When tetragonal NiCu<sub>2</sub>Zn (P4/mmm) is calculated with r2SCAN meta-GGA, the shear modulus μ is 70 GPa and the elastic modulus is 184 GPa.
We ran GGA-PBE on orthorhombic Li<sub>2</sub>Ir<sub>3</sub>B<sub>2</sub> (Pbam) and found that its shear modulus μ is 96 GPa and its elastic modulus is 247 GPa.
We ran r2SCAN meta-GGA on orthorhombic YNiSn (Pnma) and found that its shear modulus μ is 47 GPa and its elastic modulus is 122 GPa.
When rhombohedral Ta<sub>6</sub>W<sub>2</sub>Ir (R-3) is calculated with r2SCAN meta-GGA, the shear modulus μ is 89 GPa and the elastic modulus is 239 GPa.
When NiPdSi2 (P4/nmm) (no spin) is calculated with r2SCAN meta-GGA, the shear modulus μ is 53 GPa and the elastic modulus is 144 GPa.
When Ni6CuB3 (P63mc) is calculated with GGA-PBE, the shear modulus μ is 45 GPa and the elastic modulus is 127 GPa.
When hexagonal BaPtSb (P6<sub>3</sub>/mmc) is calculated with r2SCAN meta-GGA, the shear modulus μ is 24 GPa and the elastic modulus is 64 GPa.
When trigonal Eu<sub>2</sub>C<sub>6</sub>SF (P3m1) is calculated with r2SCAN meta-GGA, the shear modulus μ is 60 GPa and the elastic modulus is 150 GPa.
When half-Heusler MgAuSn is calculated with GGA-PBE, the shear modulus μ is 26 GPa and the elastic modulus is 68 GPa.
When rhombohedral AuSiP (R3m) is calculated with r2SCAN meta-GGA, the shear modulus μ is 43 GPa and the elastic modulus is 110 GPa.
We ran r2SCAN meta-GGA on BaCo2Zn2B (P4/mmm) and found that its shear modulus μ is 56 GPa and its elastic modulus is 136 GPa.
When scheelite-type SrMoO<sub>4</sub> (I4<sub>1</sub>/a) is calculated with r2SCAN+rVV10, the shear modulus μ is 37 GPa and the elastic modulus is 96 GPa. Experimentally, it has a shear modulus of 36.37 GPa (298 K, Hill average from single-crystal elastic constants, ultrasonic pulse) and a Young's modulus of 87 GPa.
We ran r2SCAN meta-GGA on tetragonal YFe<sub>2</sub>B<sub>2</sub> (I4/mmm) (spin polarization neglected) and found that its shear modulus μ is 70 GPa and its elastic modulus is 177 GPa.
We ran r2SCAN meta-GGA on tetragonal Na<sub>2</sub>PdH<sub>4</sub> (I4/mmm) and found that its shear modulus μ is 12.7 GPa and its elastic modulus is 32 GPa.
When CsZn2BO3F2 (R32) is calculated with r2SCAN+rVV10, the shear modulus μ is 16 GPa and the elastic modulus is 41 GPa.
When cubic TlPaSe<sub>3</sub> (Pm-3m) is calculated with r2SCAN+rVV10, the shear modulus μ is 25 GPa and the elastic modulus is 66 GPa.
We ran r2SCAN+rVV10 on cubic PaIrSn (F-43m) and found that its shear modulus μ is 54.3 GPa and its elastic modulus is 146 GPa.
We ran r2SCAN meta-GGA on orthorhombic Tl<sub>2</sub>PtSe<sub>2</sub> (Pbam) and found that its shear modulus μ is 10 GPa and its elastic modulus is 27 GPa.
When D022 TiAl3 (I4/mmm) is calculated with GGA-PBE, the shear modulus μ is 88 GPa and the elastic modulus is 206 GPa. When TiAl3 (I4/mmm) is measured, the shear modulus is 93 GPa (tI8, polycrystal, average of single-crystal constants) and the Young's modulus is 220 GPa (nanoindentation).
When CaRh4As3 (P4/mmm) is calculated with r2SCAN meta-GGA, the shear modulus μ is 60 GPa and the elastic modulus is 157 GPa.
We ran r2SCAN+rVV10 on rhombohedral KYO<sub>2</sub> (R-3m) and found that its shear modulus μ is 56.8 GPa and its elastic modulus is 141 GPa.
When monoclinic Ag<sub>2</sub>ZrF<sub>8</sub> (C2/m) is calculated with r2SCAN meta-GGA, the shear modulus μ is 11 GPa and the elastic modulus is 29 GPa.
We ran GGA-PBE on V7S8 (P-3m1) and found that its shear modulus μ is 83.7 GPa and its elastic modulus is 190 GPa.
When rhombohedral HgSnSe<sub>2</sub> (R-3m) is calculated with r2SCAN+rVV10, the shear modulus μ is 15 GPa and the elastic modulus is 37 GPa.
We ran r2SCAN meta-GGA on Ru2CeSi2 (I4/mmm) and found that its shear modulus μ is 85 GPa and its elastic modulus is 211 GPa.
We ran r2SCAN meta-GGA on rhombohedral PbGeTe<sub>2</sub> (R3m) and found that its shear modulus μ is 17.1 GPa and its elastic modulus is 44 GPa.
When tetragonal YCd<sub>2</sub> (P4/nmm) is calculated with r2SCAN meta-GGA, the shear modulus μ is 26 GPa and the elastic modulus is 69 GPa.
We ran GGA-PBE on tetragonal Gd<sub>2</sub>MgSi<sub>2</sub> (P4/mbm) and found that its shear modulus μ is 55 GPa and its elastic modulus is 131 GPa.
When monoclinic Mg<sub>2</sub>TaN<sub>3</sub> (C2/m) is calculated with r2SCAN meta-GGA, the shear modulus μ is 149 GPa and the elastic modulus is 358 GPa.
When monoclinic Li<sub>2</sub>MgTa<sub>2</sub>O<sub>7</sub> (Cm) is calculated with r2SCAN meta-GGA, the shear modulus μ is 69 GPa and the elastic modulus is 175 GPa.
We ran r2SCAN+U on UBO4 (I41/amd) and found that its shear modulus μ is 85 GPa and its elastic modulus is 228 GPa.
We ran r2SCAN meta-GGA on EuBeP (P-6m2) and found that its shear modulus μ is 66 GPa and its elastic modulus is 153 GPa.